crystal, system, theory, remark, result
gaseous MoO2H2, name: dihydridodioxomolybdenum, r²SCAN-D4//ωB97X-D3(BJ), not checked against measurements, vertical ionization energy 11.78 eV; adiabatic ionization energy (the cation is rearranged) 8.70 eV; vertical electron affinity 1.66 eV; adiabatic electron affinity 2.24 eV; anion vertical detachment energy 2.68 eV
the gas-phase dissociative electron attachment e⁻ + RuF3Cl → RuF3 + Cl⁻, -, B2GP-PLYP-D3(BJ)//ωB97X-D3(BJ), not checked against measurements; a ground state's spin is unsure, thermochemical threshold energy at 0 K -1.10 eV